| crystal | space group | system | functional | result | observed |
|---|---|---|---|---|---|
| lithium yttrium copper selenide (LiY$_2$CuSe$_4$) | #160 | (11$\bar{2}$0) slab | r²SCAN | surface formation energy 0.73 J m⁻² | - |
| lanthanum titanium nitride (La$_4$Ti$_{26}$N$_{39}$) | #12 | - | r²SCAN | shear modulus 82 GPa; Young's modulus 213 GPa | - |
| Mn3In2Te3O18 | R32 | neutral O vacancy | r²SCAN | change in total supercell magnetisation on introducing a vacancy 0.00 μB | - |
| La3Sb3N | C2/m | (131) surface | r2SCAN+rVV10 | surface formation energy 0.67 J m⁻² | - |
| Ba$_5$Si$_4$O$_8$Cl$_{10}$ | #164 | - | r²SCAN | bulk elastic modulus 27 GPa | - |
| actinium rhodium silicide (AcRhSi$_3$) | #12 | (31$\bar{6}$) slab | r²SCAN | work function 3.53 eV | - |
| Cu2GaBTe4 | I-4 | interstitial H | r2SCAN+rVV10, against HSE06's band edges | donor ionisation energy (E$_C$ − E$_D$) 1.49 eV; acceptor level above the VBM 0.05 eV; depth of the defect's deepest level from the nearer band edge 0.05 eV; formation energy of H_i⁺ at the VBM 1.54 eV | - |
| hafnium mercury carbide (Hf$_9$Hg$_5$C$_8$) | #164 | face: (0 1 5) | r²SCAN | relative area of the {015} form in the equilibrium morphology 38 % | - |
| lithium yttrium fluoride (LiYF$_4$) | #88 | - | r²SCAN | calculated energy gap 8.92 eV | optical gap = 10.7 eV (single crystal, reflection spectra) |
| lanthanum bismuth oxide (LaBiO) | #129 | - | r2SCAN+rVV10 | bulk elastic modulus 68 GPa | - |
| Na$_2$MgPd$_2$ intermetallic | #139 | - | r²SCAN | shear modulus 13 GPa; Young's modulus 34 GPa | - |
| Ba$_2$Sc$_7$Hf$_2$In$_3$C$_3$O$_2$ | #99 | - | r²SCAN | mean atomic volume 20.3 Å³ per atom | - |